Computed values

compound	system	functional	d_min(Mg–O) [Å]	length of the longest magnesium–oxygen bond [Å]	interatomic distance of the Mg-N bond (substrate to adsorbate) [Å]
pristine MgO (100) facet	surface Mg atom (bonded to 5 O, and to N of the adsorbate; 0.1 Å above the adsorbate-free surface's top heavy atom) beside intact adsorbed SiH3(NMe2), 0.71 nm⁻² coverage	r2SCAN+rVV10	2.02	2.24	2.43